1. Zn3BeSe4 [I-42m]: r²SCAN single-crystal elastic constant C11 99.5 GPa, single-crystal elastic constant C12 53.4 GPa, single-crystal elastic constant C13 53.4 GPa, single-crystal elastic constant C33 98.4 GPa, single-crystal elastic constant C44 46.9 GPa, single-crystal elastic constant C66 47.1 GPa
2. Ta3TeBr7 [Cm]: r2SCAN+rVV10 hole effective mass along b 4.8 m0, mh at 3° to [001] 7.8 m0, hole effective mass at 3° from the normal to the bc plane 14 m0
3. CoTi4S8 [C2/m]: HSE06 calculated electronic band gap 0.00 eV
4. KGaThBr6 [P-31c]: HSE06 calculated electronic band gap 4.50 eV
5. H2S [I41/acd]: HSE06 calculated minimum vertical gap between the valence and conduction bands 4.58 eV, calculated band gap in the presence of spin-orbit coupling 4.44 eV
6. Mg30NiFeO32 [P4/mmm]: r2SCAN+U 3d orbital population per Ni atom (occupied states) 8.2, Ni 3d-band center vs. VBM (occupied states) -3.98 eV, 3d orbital population per Fe atom (occupied states) 6.2, Fe 3d-band center vs. VBM (occupied states) -3.37 eV, 2p orbital population per O atom (occupied states) 5.5, O 2p-band center vs. VBM (occupied states) -3.84 eV
7. HfTiGe2Sb2 [P4mm]: r²SCAN imaginary part of the dielectric constant due to interband transitions at 0.5 eV 21, imaginary part of the dielectric constant due to interband transitions at 0.75 eV 17, imaginary part of the dielectric constant due to interband transitions at 1 eV 17, imaginary part of the dielectric constant due to interband transitions at 1.25 eV 16, imaginary part of the dielectric constant due to interband transitions at 1.5 eV 16, imaginary part of the dielectric constant due to interband transitions at 2 eV 23
8. Sc(NH3)(NH2)F2 [P21/c]: r2SCAN+rVV10 volume per atom 8.8 Å³ per atom